| Formula | Symmetry | System | Functional | Result |
|---|---|---|---|---|
| orthorhombic SrInAgSe3 | Cmcm | - | r²SCAN | lowest optical-branch frequency at the BZ center (negative for an imaginary mode) -30.02 cm⁻¹ |
| rhombohedral Cd5SSeTe3 | R3m | +1.6% uniaxial strain along [0001] | GGA-PBEsol | lowest optical-branch frequency at the BZ center (negative for an imaginary mode) 21.07 cm⁻¹ |
| Zn4La | I4/mmm | - | vdW-DF-C09 | density of states within about 0.2 eV of the Fermi energy 0.315 states/eV per atom |
| rhombohedral magnesium fluorosilicate | R-3 | - | HSE | lowest optical-branch frequency at the BZ center (negative for an imaginary mode) 64.86 cm⁻¹ |
| hexagonal ordered Sn0.5Ge0.5 | P63mc | +1% uniaxial strain along [0001], other dimensions held | HSE | density of states within about 0.2 eV of the Fermi energy 0.007 states/eV per atom |
| cubic SrCe3Hg4 | Im-3m | - | PET-OMat-S (machine-learned potential) | transverse sound velocity vt of the polycrystalline aggregate 1.330 km/s; θD from elastic constants 143.7 K |
| rhombohedral CoPdNi2 | R3m | - | EAM (force field) | lowest optical-branch frequency at the BZ center (negative for an imaginary mode) 70.07 cm⁻¹ |
| Ti4Co7Ni | P2/m | at 5 GPa | HSE | average volume per atom 11.5 Å3/atom |